Computed values

Q: What does LAK ΔSCF on r²SCAN geometries give for an O atom (bonded to 3 Hf at 1.99 to 2.31 Å; 2.7 Å from the defect's centre; 4.0 Å into the amorphous HfO2 from the electrode's outer plane) at interstitial O (1.9 Å into the amorphous HfO2 from the electrode's outer plane) in a stack of amorphous HfO2 between TiN(001) electrodes (remark: atoms' shifts narrowly missed their lab check; one small model of the interface; the stack has a lower, rebuilt form; includes a wider rearrangement of the stack; atoms move off their sites; the oxide's binding energies are probably too high)?
A: The Fermi-level-referenced O 1s binding energy (calibrated with one measured line) is 530.73 eV.

Q: What does r²SCAN+rVV10 give for orthorhombic Pca2₁ Hf<sub>0.5</sub>Zr<sub>0.5</sub>O<sub>2</sub> (ε<sub>xx</sub> = ε<sub>yy</sub> = -1% referred to the polar phase's (101) plane, this phase's own lowest-energy orientation, one SQS realization, Hf<sub>16</sub>Zr<sub>16</sub>O<sub>64</sub>)?
A: The average Bader charge of Hf is 2.73 e, the average Bader charge of Zr is 2.69 e and the average Bader charge of O is -1.35 e.

Task: estimate the HSE06 ΔSCF on r²SCAN geometries result for Ca<sub>Zr</sub>-Nb<sub>Zr</sub> in monoclinic zirconia (No. 14) (charge -1, atom: Nb with 7 O at 1.85 to 2.27 Å, part of the defect) (remark: such values missed their lab check, which had only other elements).
Answer: Nb 3d binding energy minus that of niobium substituting for zirconium in charge state +1 -0.53 eV

Task: estimate the DFT-PBEsol result for tetragonal (P42/nmc) ZrO<sub>2</sub> co-doped with 6.25 at.% Mg and 6.25 at.% W (cation basis) (unstressed, disorder represented by a single Zr<sub>28</sub>Mg<sub>2</sub>W<sub>2</sub>O<sub>64</sub> quasirandom cell) (remark: not checked against measurements; the tetragonal cell is distorted, and is tetragonal only on average).
Answer: shortest cell edge in the pseudocubic setting 5.062 angstrom, second-longest pseudocubic lattice parameter 5.071 angstrom and largest of the three pseudocubic cell lengths 5.230 angstrom

Task: estimate the DFT (r2SCAN) result for Sr,Mo co-doped antipolar orthorhombic Pbca HfO<sub>2</sub> with 6.25% Sr and 6.25% Mo on the cation sites (unstressed, disorder represented by a single Hf<sub>28</sub>Sr<sub>2</sub>Mo<sub>2</sub>O<sub>64</sub> quasirandom cell) (remark: not checked against measurements).
Answer: total energy relative to the ferroelectric orthorhombic phase (Pca21) -9.3 meV per formula unit

Task: estimate the r²SCAN+rVV10 result for the etch step (*N)2SiF2 + HF(g) + NH3(g) → (*N)SiF3 + *NH + NH3(g) (HF breaking the Si-N back bond, with NH3 as the proton's relay; once the site has reacted with 1 HF; the site also has a dative bond to *NH2) on β-Si3N4(0001) with 6.0 OH and 6.0 NH per nm² (1.50 nm² cell) (remark: a proton is already shared or passed in the adsorbed state; the surface is metastable, as it has a lower form).
Answer: ZPVE correction to ΔE<sub>coads</sub> of the two molecules in the pre-reaction state 0.21 eV

Q: What does LAK on r²SCAN geometries give for a Ga atom (bonded to 5 O; 3.67 Å from the defect) at an O vacancy holding one H (charge -1; as H on metal; the missing O was bonded to 3 In and 1 Zn; nearest metals In at 1.6 Å, In at 2.0 Å, Zn at 2.1 Å, In at 2.7 Å and In at 3.4 Å) in amorphous In-Ga-Zn oxide (In:Ga:Zn = 5:1:3) (remark: such values missed their lab check; a learned potential made the glass; it may ionize in a larger cell; metals trap two of the electrons, and in HSE06 such forms are almost never as stable as charge +1)?
A: The ⁷¹Ga quadrupole coupling C_Q (eQV_zz/h) is -25.0 MHz.

Q: What does hybrid DFT (HSE06) give for Y on Al's site next to a vacancy of N in wurtzite AlN (P63mc) (charge -2, spin 1/2, about Cs symmetry, nucleus: N with 4 Al at 1.84 to 1.97 Å, 3.73 Å from the atom with the most spin, mean of 2 alike)?
A: The nitrogen-14 hyperfine interaction tensor eigenvalue closest to zero is 2.19 MHz, the intermediate-magnitude principal value of the ¹⁴N hyperfine tensor is 2.47 MHz, the A(¹⁴N) principal value (largest in magnitude) is 4.08 MHz and the core spin-polarisation contribution to the ¹⁴N Fermi contact term is -0.31 MHz.

Task: estimate the r²SCAN+rVV10//rev-vdW-DF2 result for *C<sub>2</sub>H<sub>4</sub> + *O → *CH<sub>2</sub>CH + *OH on Ir(100) (remark: the same calculation in rev-vdW-DF2 missed its lab check).
Answer: E<sub>a</sub> relative to separately adsorbed reactants 0.89 eV

Q: What does PBEsol on r²SCAN+rVV10 geometries give for an MFM capacitor at V = 0 (film: Pca21 ZrO<sub>2</sub> (001), both electrodes: W (110)) (8 cation planes thick, bcc W strained to fit the film, abrupt single-domain model, polarization counted from cubic fluorite, with 1/2 O added for each outermost cation at its top interface, polarized toward the top interface) (remark: not checked against measurements)?
A: The through-thickness electric field in the film (positive along P, negative against it) is -1.4 MV/cm.

Task: estimate the harmonic transition-state theory on RPBE//rev-vdW-DF2 result for loss of one H atom from adsorbed CH<sub>3</sub>CH<sub>2</sub>NCH<sub>2</sub> to the surface, forming CH<sub>2</sub>CH<sub>2</sub>NCH<sub>2</sub>* and H*, on Al-terminated Ni<sub>2</sub>Al<sub>3</sub>(10-11).
Answer: log10(k<sub>1</sub>/s⁻¹), forward step, T = 200 °C -6.3, log10(k<sub>1</sub>/s⁻¹), forward step, T = 300 °C -3.0, log10(k<sub>1</sub>/s⁻¹), forward step, T = 400 °C -0.8, log10 of the reverse rate coefficient in s⁻¹ per surface site at 300 °C, for unit coverages of the reacting species -0.8 and common logarithm of the reaction probability per molecule striking the surface from the gas at 300 °C -6.7

Q: What does r²SCAN+rVV10 give for the reaction ZrH2* + 2 F* → ZrH2F2(g) at the added Zr atom (originally bonded to 6 F) on β-ZrF<sub>4</sub>(100) slab with one ZrF<sub>4</sub> unit added (1.54 nm² supercell) (remark: not checked against measurements)?
A: The E<sub>des</sub>(etch product) is 2.58 eV.

Q: What does PBE0-D3(BJ)/SMD//B3LYP-D4 give for H<sub>3</sub>PO<sub>4</sub>-assisted aqueous hydrolysis of the B-N bond in the boron nitride cluster model B(NH<sub>2</sub>)<sub>2</sub>-NHB(NH<sub>2</sub>)<sub>2</sub> (extra explicit H2O: 3, etchant: 1 M, path: second alternative to the lowest found, mechanism: associative) (remark: this method missed its lab check)?
A: The Gibbs free energy barrier at 25 °C (largest rise from the reactants or any preceding minimum) is 63.6 kJ mol⁻¹.

Q: What does DD-PBE0 on HSE06 geometries give for Zn on In's site next to Zr on In's site in bixbyite In2O3 (Ia-3) (charge +1, spin 1/2, on the In site with 6 O at a mean 2.19 Å and the In site with 6 O at a mean 2.19 Å, about C1 symmetry, nucleus: Zn with 5 O at 2.05 to 2.18 Å, part of the defect, 2.67 Å from the atom with the most spin) (remark: the isotropic part lacks core polarization)?
A: The isotropic part of the zinc-67 hyperfine coupling is -16.5 MHz and the axial hyperfine parameter b(⁶⁷Zn) (where A∥ = a + 2b) is 1.10 MHz.

Q: What does r²SCAN+rVV10 give for the reaction SiH2(NEt2)2 → SiH2(NEt2)* + NEt2* (dissociative adsorption) on bare, siloxane-bridged (0001) surface of α-quartz SiO<sub>2</sub> (cell area 1.44 nm²) (remark: another bond may react more easily; may be largely strain)?
A: The zero-point correction to the energy of reaction, from isolated reactants to the product is 0.00 eV.

Task: estimate the r²SCAN-D4/SMD//B3LYP-D4 with no outer waters and a literature proton hydration energy result for the loss of H⁺ from the neutral complex [Au(HSO<sub>4</sub>)(H<sub>2</sub>O)] to give [Au(SO<sub>4</sub>)(H<sub>2</sub>O)]⁻ in water (ligand, in any protonation state: sulfate) (remark: the same calculation in ωB97M-V/SMD missed its lab check; the method's mean absolute error on like measurements is 4.0 log units).
Answer: acidity constant pK_a at 25 °C -2.3